DFT results

According to r²SCAN, a WTi₂VC₄(010) slab (C2/m, monoclinic) (7.5-Å-thick slab) has an E_vac − E_F of 4.02 eV.
According to PBEsol, Pt incorporated on the In sublattice in thortveitite-type In₂Ge₂O₇ (sublattice concentration 1/6) has a calculated HOMO-LUMO energy gap ΔE_HL of 0.220 eV.
According to r²SCAN-L, Pd₁₃B₂ (P1̄, triclinic) has an average DOS within approximately ±0.4 eV of the Fermi level of 1.007 states/eV per atom.
At the HSE06 level, a neutral Ca-site vacancy (next to 9 Ca and 3 La) in Ca₃La₂ (R3̄m, rhombohedral) (35 atoms/cell) shows an average DOS within approximately ±0.4 eV of the Fermi level of 1.052 states/eV per atom.
At the HSE06 level, a K₂TiF₅(100) slab (Immm, orthorhombic) (9.9-Å-thick slab) shows a valence band maximum below the vacuum level of 3.38 eV.
According to ωB97X, Se incorporated on the Cl sublattice (site 1 of 2) in Na₂CdSnCl₆ (R3, rhombohedral) (sublattice concentration 1/24) (remark: doubtful) has a calculated max. energy gap near E_F of 5.587 eV.
At the HISS level, Sn substituting for Al (site 1 of 3) in FeAl6 (Cmcm) (1 in 24) shows an average DOS within approximately ±0.4 eV of the Fermi level of 0.230 states/eV per atom.
At the HSE06 level, Li3MoO3F3 (R3) shows a calculated band gap of 5.74 eV.
At the MS-B86bl level, PdAuCu₂In₄Sn₈ (C2/m, monoclinic) (remark: doubtful: it includes the strain energy of another functional's geometry) shows an E_f of -0.04 eV atom⁻¹.
At the HSE06 level, Ba₄Bi₂O (P2₁/m, monoclinic) shows a calculated max. energy gap near E_F of 0.951 eV and a calculated HOMO-LUMO energy gap ΔE_HL of 0.951 eV.
According to HSE06, ordered Sn₀.₅Ge₀.₂₅Si₀.₂₅ (P6₃mc, hexagonal) has an average DOS within approximately ±0.4 eV of the Fermi level of 0.129 states/eV per atom.
At the HSE06 level, Ag substituting for Bi in tetragonal scheelite BiVO4 (I41/a) (1 in 4) shows a calculated max. energy gap near E_F of 2.272 eV and a calculated HOMO-LUMO energy gap ΔE_HL of 1.114 eV.
At the SCAN level, ordered GeTe₀.₇₅Se₀.₂₅ (Pm3̄m, cubic) (remark: doubtful: it includes the strain energy of another functional's geometry) shows an E_f of -0.05 eV atom⁻¹.
At the PBEsol+DMFT level, Fe₃PtNi₄ (Pmmm, orthorhombic) shows a largest long-lived d-shell local moment in the paramagnetic state of 2.607 μ_B and an instantaneous d-shell moment (maximum over sites) of 2.811 μ_B.
At the HSE06 level, a RhCo₂Ni(110) slab (P4mm, tetragonal) (7.2-Å-thick slab) (remark: doubtful: the cells may be in different spin or electronic states, so their differences needn't come from the stated change) shows an average DOS within approximately ±0.2 eV of the Fermi level of 0.210 states/eV per atom, a near-E_F spin polarization of -2.77 % and a largest local spin magnetic moment μ_spin of 2.373 μ_B.
According to LDA+SOC, an Y₂CoAg(110) slab (P4/mmm, tetragonal) (4.7-Å-thick slab) has a net magnetic moment μ of 0.06 μ_B/atom.
At the r²SCAN level, YLu5Ru4Ni2 (I4/mmm) shows a S-wave velocity of the polycrystalline material of 2.228 km/s and a Debye temperature from elastic constants of 281.6 K.
According to MACE-MPA-0 (machine-learned potential), inverse Heusler Mn2CoGe (F-43m) has an E_f of -0.17 eV atom⁻¹.
According to r²SCAN, Lu₄AlGa₃C₄ (Cm, monoclinic) has a S-wave velocity of the polycrystalline material of 3.134 km/s and a Debye temperature from elastic constants of 416.6 K.
According to MS0, a neutral I interstitial in AgHg₂I₅ (P1, triclinic) (32 atoms/cell) has a net spin magnetic moment per cell of 1 μ_B and a largest local spin magnetic moment μ_spin of 0.195 μ_B.
According to SevenNet-0 (machine-learned potential), ScRh₂Pt (P4/mmm, tetragonal) has a VRH shear modulus G of 43.89 GPa, a Hill-averaged Young's modulus of 121.0 GPa, a C11 of 209.5 GPa, a C12 of 137.8 GPa, a C13 of 145.9 GPa and a C33 of 223.5 GPa.
According to PBEsol, NiAsS (Pca2₁, orthorhombic) has a minimum optical phonon frequency ω_min at the Γ point (imaginary modes negative) of 113.3 1/cm.
At the HSEsol level, a La₂ZnCrO₆(112̄0) slab (R3̄, rhombohedral) (11.1-Å-thick slab) shows a net magnetic moment μ of 0.20 μ_B/atom.
At the PBEsol level, a neutral He interstitial in PuCl3 (P63/m) (24-atom cell, Pu-rich) shows a defect formation enthalpy ΔH_f of 0.16 eV.
According to HSE06@PBE, a Li₂HCl(112̄0) slab (R3̄m, rhombohedral) (11.6-Å-thick slab) has an electron affinity of 1.54 eV.
According to HISS, a VPtGa(100) slab (I4mm, tetragonal) (9.7-Å-thick slab) (remark: doubtful: it includes the strain energy of another functional's geometry) has a surface energy of 2.09 J/m^2.
According to BLYP, a MgSc₂Ir(110) slab (Fm3̄m, cubic) (11.7-Å-thick slab) has an average DOS within approximately ±0.2 eV of the Fermi level of 0.944 states/eV per atom.
At the HSE06 level, an Ir₃Sn₄(101̄1) slab (R3̄m, rhombohedral) (3.6-Å-thick slab) shows an E_vac − E_F of 4.24 eV.
According to LDA, Si incorporated on the In sublattice in ordered In₀.₅Ga₀.₅Sb (I4̄2d, tetragonal) (sublattice concentration 1/8) has a calculated HOMO-LUMO energy gap ΔE_HL of 0.000 eV.
According to N12, an elpasolite K₂NaCrF₆(110) slab (11.7-Å-thick slab) has an electron affinity of 2.78 eV.
According to r²SCAN, P incorporated on the Se sublattice in MnFe₃Se₄ (P4̄2m, tetragonal) (sublattice concentration 1/16) (remark: doubtful: it includes the strain energy of another functional's geometry) has a ΔE_sub of 0.76 eV.
According to HSE06, the (001) surface of Mn4GeS8 (F-43m) (13.9 Å film) (remark: doubtful: it includes the strain energy of another functional's geometry) has a surface energy of 0.03 J/m^2.